Formula	System	Method	Remark	Initial-state Zn 1s binding-energy shift (relative to its element's mean in the defect-free film) [eV]	Initial-state Zn 1s binding-energy shift (relative to the same atom without the defect) [eV]
non-crystalline InGaZnO4 formed by cooling at 3 kelvin per picosecond	Zn atom (bonded to 4 O; 3.04 Å from the defect) at interstitial H (charge -1; as H on metal; nearest metals In at 1.8 Å, Ga at 2.7 Å, Zn at 2.9 Å, Ga at 2.9 Å and In at 2.9 Å)	r²SCAN	not checked against measurements; a learned potential made the glass; usually not the lowest form at this charge; includes a lasting rearrangement of the glass; without the cell's charged background, about 0.2 eV higher per unit of positive charge; with the core hole its sign may differ	-0.31	-0.21